First-principles data

At the HSE06 level, SrAgSn (P63/mmc) (on the lattice of BaAgSn) shows a density of states within about 0.2 eV of the Fermi level of 0.629 states/eV per atom.

At the HISS level, MnFe2Co3 (P4/mmm) shows a theoretical band gap of 0.0 eV.

At the r²SCAN+SOC level, tetragonal Mo$_4$N$_3$ (I4/mmm, No. 139) shows a formation energy of -0.2 eV/atom.

According to HSE06+D3(BJ), Y4Se3SCl4 (Fmm2) (+0.75% shear strain between [100] and [001]) has a lowest optical phonon at the zone centre (negative if imaginary) of 59.82 cm⁻¹.

At the rVV10 level, rhombohedral LaSeAt (R-3m, No. 166) shows a volume of 39 Å³/atom.

At the HSE06 level, tetragonal MgAg$_2$SnTe$_4$ (I-4, No. 82) shows a theoretical smallest direct gap of 1.068 eV.

According to vdW-DF-cx, monoclinic YSc$_2$In$_3$S$_6$ (C2/m, No. 12) has a volume of 23 Å³/atom.

At the r2SCAN level, triclinic Ge$_3$Se$_4$O$_2$ (P1, No. 1) (-1.2% (010) biaxial strain) shows a lattice constant a of 5.876 Å, a lattice constant b of 6.064 Å, a lattice constant c of 6.675 Å, a density of 4.554 g/cm³, a mean distance to the nearest neighbour of 2.037 Å and a shortest distance from Ge to its first shell of neighbours of 1.768 Å.

At the HSE06 level, tetragonal La$_5$TiAl$_2$C$_2$ (I4/mmm, No. 139) shows a theoretical band gap of 0.0 eV.

At the r2SCAN level, AuCu2 (Immm) shows a bulk modulus of 159 GPa.

At the SevenNet-0 (machine-learned potential) level, orthorhombic Al$_3$Cu$_2$Ni (Imma, No. 74) shows a volume of 15 Å³/atom.

At the PET-OMat-S (machine-learned potential) level, orthorhombic ScIrGa$_2$ (Cmcm, No. 63) ([010] axis strained by +3%, remaining dimensions unchanged) shows a lowest optical phonon at the zone centre (negative if imaginary) of 64.29 cm⁻¹.

According to PBEsol, PbCdSn2Se4 (P2/m) has a theoretical band gap of 0.0 eV.

According to LDA, tetragonal MgYNO (P4/mmm, No. 123) has a shear modulus (Hill average) of 122.5 GPa, a Young's modulus (Hill average) of 295.9 GPa, an elastic constant C11 of 308.7 GPa, an elastic constant C12 of 76.38 GPa and an elastic constant C13 of 93.04 GPa.

According to GFN1-xTB (tight binding), tetragonal AlB$_3$N$_4$ (P-4m2, No. 115) (under 6 GPa) has a theoretical band gap of 2.3 eV.

At the G0W0+BSE level, zinc blende MgSe (+0.75% (111) biaxial strain) shows a refractive index at 589 nm with excitons of 2.226. Experimentally, unstrained MgSe (phase not stated) has a refractive index of 2.42 (at 589 nm).

According to PBEsol, L12 PtNi$_3$ has a lowest optical phonon at the zone centre (negative if imaginary) of 160.1 cm⁻¹.

At the r²SCAN+SOC level, tetragonal CuGaGe (P4/nmm, No. 129) shows a volume of 16 Å³/atom.

According to LDA, tetragonal CdPb$_2$SeTe$_2$ (I-4m2, No. 119) (remark: doubtful) has a hole mass (harmonic mean over directions) of 0.617 m_e.

According to r2SCAN, monoclinic Cs$_2$ScAlTe$_4$ (C2, No. 5) (+1% (001) biaxial strain) has a theoretical band gap of 2.3 eV.

At the GAM level, monoclinic MoWSe$_6$ (C2/m, No. 12) shows a formation energy of 0.2 eV/atom.

At the PBEsol+D3 level, Ba3CaH4N4 (I4mm) shows a formation energy of -1.0 eV/atom.

According to PBEsol, Sc4SnC2Se (P-6m2) has a theoretical band gap of 0.0 eV.

At the MACE-MPA-0 (machine-learned potential) level, rhombohedral In$_3$AlSb$_2$As$_2$ (R3m, No. 160) (+2.4% (0001) biaxial strain) shows an energy relative to the unstrained cell of 9.782 meV/atom and a mean in-plane stress, positive in tension of 2.062 GPa.